C2CrN3Ti4 (R3m, no. 160), F_N center (site 1 of 3), substituted fraction x = 1/12 by r²SCAN+rVV10 => density of states within about 0.4 eV of the Fermi energy 0.303 states/eV per atom, spin polarization near the Fermi level -11.62 %, highest spin magnetic moment among all atomic sites 2.433 Bohr magnetons
As2BaPt2 (100) (I4/mmm, no. 139), 6.7 Å thick layer by HSE06 hybrid DFT => work function φ 3.9 eV
BaScAuTe3 (P21/m), (010) surface, 13.0 Å film by r²SCAN+SOC (remark: doubtful: it includes the strain energy of another functional's geometry) => surface energy per unit area 0.4 J m-2
LaZr8 (001) (I4/mmm, no. 139), 9.0 Å thick layer by r²SCAN+SOC => theoretical band gap E_g 0.0 eV
ordered MoSe1.5Te0.5 (R3m, no. 160), neutral V_Mo center (next to 6 Se), pure-element reservoirs, 24-atom supercell by r²SCAN+rVV10 => formation energy E_f 5.4 eV
As2BaNa4 (10-11) (R-3m, no. 166), 12.8 Å thick layer by r2SCAN meta-GGA => IP 2.1 eV
GaSb (gallium(III) antimonide) (R-3m, no. 166), (11-20) face, 8.7 Å thick layer by HSE12s => IP 4.9 eV [experimental value: GaSb (F-43m): ionisation energy = 4.76 eV]
Pb7STe6 (P-1, no. 2), neutral V_Pb center (site 1 of 4), supercell of 28 atoms by HSE06 hybrid DFT => theoretical largest energy gap near the Fermi level 1.138 eV, theoretical gap between the highest occupied and lowest unoccupied levels 0.000 eV